Simulation summary

LDA predicts that Ni5InP (P4/mmm) has a calculated band gap of 0.00 eV.

r²SCAN gives orthorhombic Ca4F4SSe (Cmmm) an energy of formation of -3.42 eV/atom.

r²SCAN+D3(BJ)-ATM gives rhombohedral MoNbP3V (R3) a volume of 14.5 Å³/atom.

rVV10 predicts that Sn2STe3 (P-3m1) has a volume of 31.5 Å³/atom.

PET-OMat-S (machine-learned potential) predicts that tetragonal Ge2Ti2VZr (P-4m2) (-0.5% (001) biaxial strain) has an energy relative to the unstrained cell of 0.623 meV/atom and a mean in-plane stress, positive in tension of -1.186 GPa.

HSE06 predicts that tetragonal MoPtZn (P4mm) has a density of states within about 0.2 eV of the Fermi level of 0.397 states/eV per atom, a shear modulus (Hill average) of 100.8 GPa, a Young's modulus (Hill average) of 254.9 GPa, an elastic constant C11 of 465.1 GPa, an elastic constant C12 of 26.96 GPa and an elastic constant C13 of 117.3 GPa.

optB88-vdW gives TiZr4S3Se7 (P3m1) a volume of 24.5 Å³/atom.

r²SCAN predicts that Ga2AlN3 (P3m1) has a lowest optical phonon at the zone centre (negative if imaginary) of 128.8 cm⁻¹, a mean lattice thermal conductivity at 300 K of 140.0 W/(m K), a lattice thermal conductivity across the c axis at 300 K of 156.5 W/(m K), a lattice thermal conductivity along the c axis at 300 K of 107.0 W/(m K) and a mean lattice thermal conductivity at 300 K with a single isotope of each element of 156.3 W/(m K).